Calculated properties

Within HSE06 hybrid DFT, H_i near SiO2/4H-SiC on the polar (0001) and (0001̄) faces (model 3) (2.0 Å past interface 2 into amorphous SiO2 on the 4H-SiC(000-1) C face, bonds to 1 C when charged +1, to 1 C when charged -1) (remark: one site in one model; a metastable level; includes a wider rearrangement of the stack; its rebonding leaves an atom further out short of a bond; the H stays a proton, with its electrons on the stack's own atoms; its depth differs with its charge; this method missed its lab check) is found to have a transition level above valence band of amorphous SiO2 (0/-1) of 3.00 eV and a transition level below conduction band of amorphous SiO2 (0/-1) of 4.47 eV.